According to r²SCAN on HSE06 geometries, the indium-oxygen pair (In_Si–Oᵢ) in Si (charge 0, spin 1/2, about Cs symmetry, nucleus: In with 4 Si at 2.51 to 2.65 Å, part of the defect, 2.65 Å from the atom with the most spin) has a net spin on the atom (in its Voronoi cell) of 0.126 electrons.
According to HSE06, chromium replacing silicon (Cr_Si) in 4H-SiC (4H polytype, charge +1, spin 1/2, on the hexagonal site of Si, about C1 symmetry, nucleus: Si with 4 C at 1.88 to 1.90 Å, 3.1 Å from the atom with the most spin, mean of 2 alike) has a net spin on the atom (in its Voronoi cell) of 0.010 electrons, a net s spin on the atom (in its PAW sphere) of 0.003 electrons, a net p spin on the atom (in its PAW sphere) of 0.006 electrons and a net d spin on the atom (in its PAW sphere) of -0.001 electrons.